Calculated properties

Within r2SCAN+rVV10, I-42d AgAlTe2(110) on R3m GeTe(11-20) is found to have a W_sep of 0.664 J m⁻², a shortest distance across the interface of 2.65 Å and an interface dipole Δ of 0.0283 eV.
Within r2SCAN+rVV10, PrCd(100) (Pm-3m)/SrMg2As2(0001) (P-3m1), fit 2 is found to have a shortest distance across the interface of 3.04 Å and an interface dipole Δ of 0.510 eV.